Simulation summary

Within HISS, a vacancy on the C site near the interface of SiO2 on the polar faces of 4H-polytype SiC, model 3 (interface 2: SiO2 on the (000-1) C-polar face of 4H-SiC, site 0.7 Å into the 4H-SiC, 4 Si neighbours) (remark: one site in one model; a metastable level in HSE06; the same calculation in HSE06 missed its lab check) is found to have a transition level above valence band of 4H-SiC (-1/-2) of 3.42 eV.